r²SCAN predicts that PtB [P-1] has an electronic density of states N(E<sub>F</sub>) with SO coupling of 0.20 per eV per atom and an E<sub>coh</sub> with spin-orbit coupling of 5.80 eV per atom.
r²SCAN predicts that HfZrSi [P-62m] has a Hf 5d partial density of states at the Fermi level per eV per Hf atom of 0.49, a Zr 4d partial density of states at the Fermi level per eV per Zr atom of 0.58 and a Si 3p partial density of states at the Fermi level per eV per Si atom of 0.090.
r²SCAN gives K<sub>3</sub>Li<sub>2</sub>AlF<sub>9</sub> [P-3m1] a L* (CIELAB colour) of 11, a redness (a*) of 0.00, a colour coordinate b* of -6 and a chroma C* of 6.
r²SCAN gives Ca<sub>2</sub>Ge<sub>3</sub> [Cmcm] a reflectance at a wavelength of 450 nm of 41 %, a reflectance at a wavelength of 550 nm of 43 %, a reflectance at a wavelength of 633 nm of 43 % and a reflectance at a wavelength of 650 nm of 43 %.
r2SCAN+U predicts that Cu<sub>2</sub>MnCl<sub>4</sub> [Cmmm] has an energy separation to the next valence band of the same spin of 0.00 eV.
r²SCAN predicts that CaRh<sub>2</sub>In [P4/mmm] has an average net Bader charge per Ca atom of 1.26 e, an average net Bader charge per Rh atom of -0.84 e and an average net Bader charge per In atom of 0.43 e.
r2SCAN + spin-orbit coupling gives RbMgAsS<sub>3</sub> [P2<sub>1</sub>/m] a r2SCAN+SOC band gap of 1.54 eV.
r²SCAN gives tetragonal spinel LiZnNbO<sub>4</sub> an enthalpy of formation of -2.47 eV per atom.
r²SCAN gives Y<sub>3</sub>AgGa<sub>12</sub> [P4/mmm] a L* (CIELAB colour) of 88, a redness (a*) of -1, a colour coordinate b* of 1 and a chroma C* of 1.
r²SCAN predicts that Ca<sub>2</sub>CuP<sub>2</sub> [C2/m] has a volume-normalised absorption cross-section of a small spherical particle in water over 400–700 nm of 9.2 μm²/μm³ and a volume-normalised absorption cross-section of a small spherical particle in water over 700–1350 nm of 2.1 μm²/μm³.
r²SCAN gives Ti<sub>2</sub>ZnIn [I4/mmm] an unscreened free-carrier plasma energy ħω_p of 3.67 eV, a lowest unscreened intraband plasma energy over electric-field directions of 2.08 eV, a lowest bulk plasmon energy of 14.18 eV, a percentage of solar radiation absorbed by an opaque slab of 46 %, a VLT (10 nm film) of 25 % and a hyperbolic bandwidth of 0.00 eV.
r²SCAN predicts that Ba2RhHfO6 [Fm-3m] (remark: metallic, and in good metals electrons carry most of the heat) has a bulk modulus divided by modulus of rigidity of 1.80, a longitudinal elastic wave velocity (v<sub>l</sub>) of 6.17 km/s, a shear sound velocity of 3.48 km/s, a mean sound velocity v<sub>m</sub> of 3.88 km/s, a Debye temp. of 483 K and a lower limit of lattice thermal conductivity of 1.3 W/(m·K).
r²SCAN gives CuAuNb2S4 [P-3m1] an elastic shear modulus of 42.3 GPa, an elastic modulus (E) of 113 GPa, a Poisson's ratio of 0.33, a density ρ of 6.49 g/cm3, a B of 101 GPa and a universal elastic anisotropy (A<sub>U</sub>) of 3.9.
r²SCAN predicts that Ag2CuGaSe4 [I-4] has an electric field gradient V<sub>zz</sub> at Cu of -0.05 ×10²¹ V/m², a (V<sub>xx</sub> − V<sub>yy</sub>)/V<sub>zz</sub> at the Cu site of 0.00, a modulus of the copper nuclear quadrupole coupling e²Qq/h of 0.261 MHz, a position of the highest-frequency peak in the copper NQR spectrum of 0.130 MHz, an electric field gradient V<sub>zz</sub> at Ga of -0.28 ×10²¹ V/m² and a (V<sub>xx</sub> − V<sub>yy</sub>)/V<sub>zz</sub> at the Ga site of 0.00.
r2SCAN+U shifted to the HSE06 gap predicts that Sr<sub>9</sub>Ni<sub>7</sub>O<sub>21</sub> [P1] has a refractive index in the long-wavelength limit of 2.26, an optical permittivity ε<sub>opt</sub> of 5.10, a refractive index at 589 nm of 2.43, a long-wavelength Δn of 0.183, a birefringence at 589 nm of 0.246 and a direct optical absorption onset E<sub>onset</sub> at 1 μm⁻¹ of 2.66 eV.
r²SCAN predicts that YPdPb [P-62m] has a L* (CIELAB colour) of 75, a redness (a*) of 8, a colour coordinate b* of 0.00 and a chroma C* of 8.
r²SCAN gives U<sub>3</sub>O<sub>8</sub>(OH)<sub>2</sub> [P-1] a 1s orbital population per H atom (occupied states) of 0.3 and an occupied H 1s band center relative to the valence band maximum of -5.26 eV.
r²SCAN predicts that Mg14TiCu [P-6m2] has an elastic shear modulus of 25.1 GPa, an elastic modulus (E) of 63.5 GPa, a Poisson's ratio of 0.26, a density ρ of 2.22 g/cm3, a B of 44.8 GPa and a universal elastic anisotropy (A<sub>U</sub>) of 0.49.
r2SCAN+rVV10 gives RbAuSe<sub>3</sub> [C2/c] an average net Bader charge per Rb atom of 0.83 e, an average net Bader charge per Au atom of -0.06 e and an average net Bader charge per Se atom of -0.25 e.
r2SCAN+rVV10 gives C<sub>7</sub>H<sub>7</sub>ClN<sub>2</sub>O<sub>3</sub> [C2/c] an E_above_hull of 307 meV atom⁻¹, a crystal binding energy relative to isolated atoms of 4.81 eV per atom and a density ρ of 1.60 g/cm3.
HSE gives BaSr<sub>3</sub>O<sub>4</sub> [Pm-3m] a theoretical electronic band gap of 3.93 eV.
r2SCAN+rVV10 predicts that C<sub>6</sub>H<sub>19</sub>N<sub>7</sub>O<sub>4</sub> [P-1] has a nearest-neighbour H–N distance of 1.01 Å, a nearest-neighbour C–H distance of 1.09 Å, a nearest-neighbour C–O distance of 1.24 Å and a nearest-neighbour C–N distance of 1.33 Å.
r²SCAN gives Zr<sub>2</sub>FeNi<sub>3</sub> [R-3m] a Zr 4d partial density of states at the Fermi level per eV per Zr atom of 1.11, a Fe 3d partial density of states at the Fermi level per eV per Fe atom of 0.63 and a Ni 3d partial density of states at the Fermi level per eV per Ni atom of 0.69.
r²SCAN gives NaCaSiO3(OH) [P21] a valence-band separation E<sub>v1</sub> − E<sub>v2</sub> of 0.00 eV.